Simulation summary

- tetragonal Nb₂Rh₂InSb [I-42d, No. 122]: MS2 (remark: doubtful: it includes the strain energy of another functional's geometry) formation energy -0.47 eV/atom
- orthorhombic Li₂FeAlO₄ [Pmn2₁, No. 31]: PBEsol volume 10.5 Å³/atom
- TiNiCu4Al2 [Pmmm], +1% biaxial strain in the (010) plane: HSE06 density of states within about 0.2 eV of the Fermi level 0.402 states/eV per atom
- tetragonal TiAl₄ [I4/m, No. 87]: WC density of states within about 0.2 eV of the Fermi level 0.652 states/eV per atom